First-principles data

PBEsol predicts that a neutral silicon antisite on the carbon site (Si_C) (next to 4 V) in VSiC2 (space group P3m1) (32-atom host supercell) (remark: doubtful: the average over energy may be far from the value at the Fermi level itself, and can even change the other way) has a density of states within about 0.4 eV of the Fermi level of 0.440 states/eV per atom.
AM05 predicts that Ta3Mo5 (space group Im-3m) has a density of states within about 0.4 eV of the Fermi level of 0.530 states/eV per atom.
PBEsol gives ZrTiPd2Si4 (space group Pm) a density of states within about 0.4 eV of the Fermi level of 0.370 states/eV per atom.
PBEsol gives a neutral nickel antisite on the iron site (NiFe) (next to 4 Co and 8 Ni) in Fe2Co3Ni3 (space group P4mm) (32-atom host supercell) a density of states within about 0.4 eV of the Fermi level of 1.010 states/eV per atom, a spin polarisation near the Fermi level of -48.26 %, a net spin moment of the cell of 45.16 μB and a largest spin moment on one atom of 2.657 μB.
PBEsol predicts that tungsten at the molybdenum position (WMo) in MoGeSi (space group Cmcm) (12.5% W-doped) has a density of states within about 0.4 eV of the Fermi level of 0.194 states/eV per atom.
rev-vdW-DF2 predicts that Ta2PdS6 (space group C2/m) has a density of states within about 0.4 eV of the Fermi level of 0.141 states/eV per atom.
r2SCAN gives TaNb4N5 (space group P-6m2) a density of states within about 0.4 eV of the Fermi level of 0.090 states/eV per atom.
PBE gives Ag substituting for Pt in L12 PtNi3 (space group Pm-3m) (1 in 8) a density of states within about 0.4 eV of the Fermi level of 1.511 states/eV per atom, a spin polarisation near the Fermi level of -55.23 %, a net spin moment of the cell of 18.18 μB and a largest spin moment on one atom of 0.671 μB.
PBEsol gives lithium aluminide (space group R-3m) (with +2% equibiaxial strain applied parallel to (111)) a density of states within about 0.4 eV of the Fermi level of 0.189 states/eV per atom.
r2SCAN gives O substituting for N (site 2 of 3) in HfTi4N5 (space group R-3m) (1 in 20) a density of states within about 0.4 eV of the Fermi level of 0.393 states/eV per atom.
r2SCAN+rVV10 predicts that S substituting for Se in PdSe2 (space group Pa-3) (1 in 16) has a density of states within about 0.4 eV of the Fermi level of 0.556 states/eV per atom.
PBEsol gives niobium at the zirconium position (NbZr) in Zr2N (space group P4_2/mnm) (25% Nb-doped) a density of states within about 0.4 eV of the Fermi level of 0.474 states/eV per atom.
PBEsol gives silicon at the gallium position (SiGa) (site 3 of 6) in Ga3N2P (space group P3m1) (1 in every 18 substituted) a density of states within about 0.4 eV of the Fermi level of 0.112 states/eV per atom.
PBE gives Nb6BiSb (space group Pm-3) a density of states within about 0.4 eV of the Fermi level of 0.556 states/eV per atom.
PBEsol gives Ta4NbC5 (space group R-3m) a density of states within about 0.4 eV of the Fermi level of 0.322 states/eV per atom.
PBEsol gives strontium at the thorium position (SrTh) in ThCu2Si2 (space group I4/mmm) (1 in every 5 substituted) a density of states within about 0.4 eV of the Fermi level of 0.268 states/eV per atom.
LDA predicts that Zr3CuPd3Si2 (space group P-62m) has a density of states within about 0.4 eV of the Fermi level of 0.544 states/eV per atom.
LDA gives Hf3W3C2N4 (space group P321) a density of states within about 0.4 eV of the Fermi level of 0.319 states/eV per atom and an energy of mixing from HfWN2 and HfWC2 in the P-6m2 structure of -81.58 meV/atom.
PBE predicts that indium at the thallium position (InTl) in LiPd2Tl (space group I4/mmm) (1 in every 8 substituted) has a density of states within about 0.4 eV of the Fermi level of 0.278 states/eV per atom.
PBE gives LiTi2O4 (space group I41/amd) a density of states within about 0.4 eV of the Fermi level of 0.359 states/eV per atom.
PBE predicts that ZrNbN2 (space group Pmma) has a density of states within about 0.4 eV of the Fermi level of 0.399 states/eV per atom.
PW91 predicts that antimony at the tin position (SbSn) (site 2 of 4) in Sn4SiGe5 (space group Imm2) (5% Sb-doped) has a density of states within about 0.4 eV of the Fermi level of 0.126 states/eV per atom.
PBE+D3(BJ) gives phosphorus at the selenium position (PSe) in CdI2-type platinum diselenide (1 in every 18 substituted) (remark: doubtful) a density of states within about 0.4 eV of the Fermi level of 0.249 states/eV per atom.
r2SCAN predicts that a neutral aluminum antisite on the phosphorus site (AlP) in Al2NP (space group R-3m) (28-atom host supercell) has a density of states within about 0.4 eV of the Fermi level of 0.129 states/eV per atom.